Computed values

Calculations on the sodium calcium tantalum oxide NaCa3TaO6 (R-3c) with DFT (r2SCAN) yield a crystal density of 4.89 g/cc, an energy above the lowest-energy combination of other phases of 39 meV per atom and an E_coh of 6.01 eV atom⁻¹. Calculations on ordered Mg0.5Zn0.5S (Pna21) with a fit to the RPA's screening (on r2SCAN's bands) yield a range-separation parameter of the model dielectric function of 1.23 Å⁻¹.